Simulation summary

Ge$_4$SSe$_3$ in Pm, No. 6, -1% biaxial strain in the (001) plane | rev-vdW-DF2 | longest Ge–neighbour distance in the first coordination sphere: 2.607 angstrom | lattice strain perpendicular to the (001) planes: 0.331 %
Ba$_2$HfZrO$_6$ in P4/mmm, No. 123, -1.5% uniaxial strain along [110], other dimensions held | DFT (PBEsol) | softest optical mode frequency at q = 0 (negative if unstable): 80.30 cm⁻¹ | mean electronic dielectric constant ε$_∞$: 4.834 | static refractive index n(0) averaged over directions: 2.199